Computed values

- Br3ClK2O2Os (Fmm2, orthorhombic): GGA-PBEsol formation energy -1.22 eV/atom
- NiSbAs (P21/c): DFT-LDA density of states within about 0.4 eV of the Fermi level 0.409 states/eV per atom
- Ge2PbSeTe2 (P3m1, trigonal): r2SCAN+rVV10 volume 28.0 Å³/atom
- MgLuZn (P-62m): r²SCAN lowest optical phonon at the zone centre (negative if imaginary) 73.82 cm⁻¹
- Al2BP2As (I-4m2): PET-OMat-S (machine-learned potential) elastic constant C44 59.43 GPa, Poisson's ratio (Hill average) 0.262, Vickers hardness (empirical estimate) 7.941 GPa, longitudinal speed of sound in a polycrystal 7.317 km/s, transverse speed of sound in a polycrystal 4.158 km/s, elastic Debye temperature 521.8 K
- AgTeTl (P4/nmm, tetragonal): WC hole mass (harmonic mean over directions) 0.435 m_e
- O (oxygen) (Cmcm, orthorhombic), external pressure of 6 GPa: DFT-LDA lowest optical phonon at the zone centre (negative if imaginary) 180.9 cm⁻¹
- MoSi4Ti (C2/m, monoclinic): r²SCAN resistivity at 300 K 15.0 μΩ cm
- C2GeSi7 (R3m, rhombohedral): GGA-PBEsol formation energy 0.30 eV/atom
- Ag2Se2Sr (P-3m1, trigonal): AK13 electron effective mass 0.25 m_e
- Sc2NiAg (P4/mmm): SevenNet-0 (machine-learned potential) volume 18.2 Å³/atom
- Pd2InAl (P4/mmm): SevenNet-l3i5 (machine-learned potential) elastic constant C44 26.70 GPa, Poisson's ratio (Hill average) 0.418, longitudinal speed of sound in a polycrystal 3.895 km/s, transverse speed of sound in a polycrystal 1.462 km/s, elastic Debye temperature 193.8 K
- FeMn2MoO6 (R3, rhombohedral): r²SCAN (remark: doubtful) shear modulus (Hill average) 58.37 GPa, Young's modulus (Hill average) 159.1 GPa, elastic constant C11 267.4 GPa, elastic constant C12 160.2 GPa, elastic constant C13 152.7 GPa, elastic constant C33 270.7 GPa
- AgAu2Pd2Sn (P-4m2, tetragonal): GGA-PBEsol resistivity times mean free path, ρλ (along c) 15.83 10⁻¹⁶ Ω m²
- CCuNb2S2 (P3m1, trigonal), external pressure of 10 GPa: HSE lowest optical phonon at the zone centre (negative if imaginary) 97.76 cm⁻¹
- PtRh3 (Cmmm): optPBE-vdW lowest optical phonon at the zone centre (negative if imaginary) 113.2 cm⁻¹